Calculated properties

r2SCAN gives a Zn atom (bonded to 4 O; to 5 O without the defect; 3.66 Å from the defect) at an O vacancy (charge +2; the missing O was bonded to 2 In and 2 Zn; nearest metals In at 2.2 Å, Zn at 2.2 Å, In at 2.4 Å, Zn at 2.5 Å and Zn at 3.2 Å) in indium zinc oxide (amorphous, 1 In per 5 Zn) (remark: not checked against measurements; a learned potential made the glass; the structure isn't a minimum in HSE06; without the cell's charged background, about 0.2 eV higher per unit of positive charge; with the core hole its sign may differ) a Zn 1s binding energy shift without final-state effects, relative to the Zn average in the defect-free film of 0.65 eV and a Zn 1s binding energy shift without final-state effects, relative to the same atom in the absence of the defect of 0.27 eV. G0W0@ωB97X-D3(BJ)//ωB97X-D3(BJ) gives gaseous V(NHMe)4 (name: tetrakis(methylamido)vanadium) (remark: not checked against measurements) a BE of occupied level 7 (levels counted from the highest, degeneracies grouped) of 11.7 eV, a BE of occupied level 8 (levels counted from the highest, degeneracies grouped) of 11.8 eV, a BE of occupied level 9 (levels counted from the highest, degeneracies grouped) of 13.6 eV, a BE of occupied level 10 (levels counted from the highest, degeneracies grouped) of 13.6 eV, a BE of occupied level 11 (levels counted from the highest, degeneracies grouped) of 14.1 eV and a BE of occupied level 12 (levels counted from the highest, degeneracies grouped) of 14.2 eV. HSE06 gives Al on Si's site next to Ti on Hf's site in HfSiO4 (I41/amd) (charge +1, spin 1, about C1 symmetry, nucleus: O with 1 Si at 1.65 Å, 1 Hf at 2.18 Å and 1 Ti at 2.29 Å, 4.03 Å from the atom with the most spin) an isotropic hyperfine interaction with the oxygen-17 nucleus of -33.3 MHz, an anisotropic part b of the ¹⁷O hyperfine interaction (A∥ = a$_{iso}$ + 2b) of -26.7 MHz, a Voronoi spin population of the atom of 0.323 electrons, a local s-channel spin population (PAW-sphere projection) of 0.010 electrons and a net p-electron spin within the atom's projector augmented-wave sphere of 0.279 electrons. RPBE//rev-vdW-DF2 gives the reaction Ir(C2H4)2(acac)* → Ir(CH3C(O)CC(CH3)O)(C2H4)2* + H* on Ir(111) precovered with 11.2 Al per nm² (1.61 nm² cell, acac: acetylacetonate) (remark: the surface itself rearranges; an adsorbed state may be short-lived; the barrier may be too high, as the path starts above the reactants' lowest state; the search may have missed a lower arrangement of the layer) a reaction barrier measured from the adsorbed reactant of 1.94 eV. PBEsol on r²SCAN geometries predicts that vacancy-assisted tantalum migration in OsAl (#221) (on Al's site, paired with a vacancy of Al) (remark: the same calculation in r2SCAN missed its lab check) has an activation energy of diffusion at a fixed vacancy concentration of 4.95 eV. HSE06 on r²SCAN geometries gives an O atom (bonded to 1 In and 3 Zn; 3.40 Å from the defect) at interstitial H (charge +1; as a hydroxyl; nearest metals Zn at 2.4 Å, Zn at 2.4 Å, Zn at 2.5 Å, Zn at 2.6 Å and In at 2.8 Å) in indium zinc oxide (amorphous, 1 In per 2 Zn) (remark: such values missed their lab check; a learned potential made the glass) a ¹⁷O C_Q of 1.51 MHz. r²SCAN+rVV10 gives the reaction Cu(acac)2 → Cu(acac)* + acac* (dissociative adsorption) on adsorbate-free Co(0001) (0.84 nm² cell) (remark: not checked against measurements; a bond of the adsorbed molecule has already changed) a ΔE$_{ads}$ before reaction (negative if bound) of -2.45 eV. HSE06 gives $\mathrm{Sb_{N}}$ in AlN (charge +2, spin 1, about Cs symmetry, nucleus: Sb with 4 Al at 2.44 to 2.56 Å, part of the defect and with the most spin) (remark: the isotropic part lacks core polarization) a principal component of the ¹²¹Sb hyperfine A tensor with the lowest absolute value of 287 MHz, a ¹²¹Sb principal hyperfine coupling constant of intermediate magnitude of 304 MHz and a ¹²¹Sb HFC tensor principal component (largest in magnitude) of -403 MHz. r²SCAN+rVV10 gives a surface C atom (bonded to 3 H, and to C of the adsorbate; 1.0 Å above the adsorbate-free surface's top heavy atom) beside reacted EtCOOH (turned into C4H9O2 (with CH3 from the slab, on Si)) on amorphous SiO$_2$ with surface densities of 2.1 OSi(CH3)3 and 2.1 OH per nm² (coverage 0.69 per nm²) (remark: one small patch, and a learned potential made the glass; the surface is metastable, as it has a lower form; other products may be lower) a bonded C–H distance of 1.09 angstrom and a C–C bond length to the adsorbate of 1.52 angstrom. HSE06 gives interstitial H in the HfO$_2$/Ge(001) interface region (1.4 Å into the amorphous HfO2 from interface 2, the lower (001) face of Ge against HfO2, bonded to 1 O at charge +1, bonded to 2 Hf at charge -1, Fermi level at the VBM of Ge, against H2 molecules) (remark: one site in one model; not checked against measurements) a formation energy, charge state +1 of -1.48 eV. harmonic transition-state theory on optB88-vdW//rev-vdW-DF2 predicts that the reaction SiH2Cl2* → SiH2Cl* + Cl* on Si-terminated Mo3Si(110) precovered with 3.0 CO per nm² (1.35 nm² cell) (remark: the same calculation in rev-vdW-DF2 missed its lab check on clean surfaces' barriers; an adsorbed state may be short-lived; it may split as it lands) has a log10 of the forward rate coefficient in s⁻¹ at 200 °C of 8.9, a log10 of the forward rate coefficient in s⁻¹ at 300 °C of 9.6 and a log10 of the forward rate coefficient in s⁻¹ at 400 °C of 10.0. HSE06 gives oxygen vacancy (V_O) in amorphous indium scandium oxide with In:Sc = 5:1 (mean over sites) (remark: a learned potential made the glass; probably too shallow; leaves out levels buried in the valence band, so may be too shallow) a filled KS defect level referenced to the conduction-band minimum, charge 0 of -1.14 eV.